First-principles data

an O vacancy plus H close to the interface between SiO₂ and a polar face of GaN (2.5 Å inside the a-SiO₂ layer, measured from interface 1 with the Ga-face (0001) of GaN) was studied in HSE06 hybrid DFT (remark: one site in one model; this method missed its lab check), where its isotropic Ga-69 hyperfine coupling of the atom with the most spin (charge state 0) equals 3251.5 MHz.
Within HSE06 hybrid DFT, an N vacancy near the interface of SiO2 on the polar faces of Al0.25Ga0.75N (3.9 Å into the Al0.25Ga0.75N from interface 1, the metal face, (0001), of Al0.25Ga0.75N against SiO2, at a site bonded to 2 Al + 2 Ga) (remark: one site in one model; this method missed its lab check) is found to have an isotropic Ga-69 hyperfine coupling of the atom with the most spin (charge state +2) of 111.7 MHz.
interstitial H near the interface of Al2O3 on In0.5Ga0.5As(110) (0.3 Å into the amorphous Al2O3 from interface 2, the lower (110) face of In0.5Ga0.5As against Al2O3, bonded to 1 As at charge +1, bonded to 1 As at charge -1) was studied in HSE06 hybrid DFT (remark: one site in one model; this method missed its lab check), where its isotropic Ga-69 hyperfine coupling of the atom with the most spin (charge state 0) equals 3428.3 MHz.
Within HSE06 hybrid DFT, As-site Ga near the Al₂O₃/GaAs(001) interface with arsenic-terminated GaAs (1.5 Å into the GaAs from interface 2, the lower As-terminated (001) face of GaAs against Al2O3, at a site bonded to 1 Al + 1 As + 2 Ga) (remark: one site in one model; this method missed its lab check) is found to have an isotropic Ga-69 hyperfine coupling of the atom with the most spin (charge state -1) of 62.8 MHz.